Calculated properties

BiF7Ge (No. 4) by r²SCAN (remark: signs depend on the cell's orientation) → e14 -0.04 C m⁻², e16 -0.31 C m⁻², e21 -0.26 C m⁻², e22 -0.39 C m⁻², e23 -0.09 C m⁻², e25 -0.18 C m⁻²
FeO6PdTe (No. 102) by PBEsol+U (remark: signs depend on the cell's orientation) → e15 0.24 C m⁻², e31 0.40 C m⁻², e33 -0.48 C m⁻²
LaMoN3 (No. 161) by r²SCAN (remark: signs depend on the cell's orientation) → e15 -5.66 C m⁻², e22 -0.13 C m⁻², e31 -1.59 C m⁻², e33 -3.77 C m⁻²
BaAlH5 (Pna21) by r²SCAN (remark: signs depend on the cell's orientation) → e15 -0.35 C m⁻², e24 -0.04 C m⁻², e31 0.00 C m⁻², e32 0.36 C m⁻², e33 -0.87 C m⁻²
AlCu4In3Se8 (No. 1) by r²SCAN (remark: signs depend on the cell's orientation) → e31 0.00 C m⁻², e32 0.01 C m⁻², e33 0.00 C m⁻², e34 0.00 C m⁻², e35 0.09 C m⁻², e36 -0.05 C m⁻²
KP2S6Sm (No. 4) by r²SCAN (remark: signs depend on the cell's orientation) → e14 -0.05 C m⁻², e16 0.08 C m⁻², e21 0.17 C m⁻², e22 0.03 C m⁻², e23 0.04 C m⁻², e25 -0.07 C m⁻²
AsCdPSn (No. 9) by r2SCAN+rVV10 and r2SCAN (remark: signs depend on the cell's orientation) → e11 -0.05 C m⁻², e12 -0.02 C m⁻², e13 -0.02 C m⁻², e15 -0.09 C m⁻², e24 0.10 C m⁻², e26 0.04 C m⁻²
LaMg2N4Nb (No. 31) by r²SCAN (remark: signs depend on the cell's orientation) → e15 0.07 C m⁻², e24 0.57 C m⁻², e31 0.56 C m⁻², e32 0.49 C m⁻², e33 -1.12 C m⁻²
Ag2CdS2Se2Si (No. 5) by r²SCAN (remark: signs depend on the cell's orientation) → e14 -0.16 C m⁻², e16 0.21 C m⁻², e21 0.19 C m⁻², e22 -0.02 C m⁻², e23 -0.24 C m⁻², e25 -0.17 C m⁻²
Cu2GeS2Te2Zn (No. 5) by r²SCAN (remark: signs depend on the cell's orientation) → e34 -0.02 C m⁻², e36 -0.05 C m⁻²
Br3CsHg (No. 152) by r2SCAN+rVV10 and r2SCAN (remark: signs depend on the cell's orientation) → e11 -0.09 C m⁻², e14 -0.01 C m⁻²
defect chalcopyrite mercury selenogallate by r2SCAN+rVV10 and r2SCAN (remark: signs depend on the cell's orientation) → e14 0.27 C m⁻², e15 -0.13 C m⁻², e31 -0.04 C m⁻², e36 0.23 C m⁻²
BaF6MnSn (No. 143) by r2SCAN+U and HSE06 (remark: signs depend on the cell's orientation) → e11 0.96 C m⁻², e14 0.07 C m⁻², e15 -0.19 C m⁻², e22 0.11 C m⁻², e31 -0.35 C m⁻², e33 -0.60 C m⁻²
HP3-silicon(IV) sulfide by r²SCAN (remark: signs depend on the cell's orientation) → e14 0.01 C m⁻², e36 0.16 C m⁻²
SeTeZn2 (No. 156) by r2SCAN+rVV10 and r2SCAN (remark: signs depend on the cell's orientation) → e15 0.02 C m⁻², e22 -0.13 C m⁻², e31 0.00 C m⁻², e33 -0.01 C m⁻²
CuMg2O6Te (No. 1) by r2SCAN and HSE06 (remark: signs depend on the cell's orientation) → e21 0.00 C m⁻², e22 -0.46 C m⁻², e23 -0.20 C m⁻², e24 0.32 C m⁻², e25 -0.14 C m⁻², e26 0.07 C m⁻²